Calculated properties

| Crystal | Space group | System | Method | Computed band gap [eV] |
|---|---|---|---|---|
| Pb<sub>2</sub>MgSnTe<sub>4</sub> | R3m | +2% equibiaxial strain in (11-20), other strain components zero | LDA | 0.3 |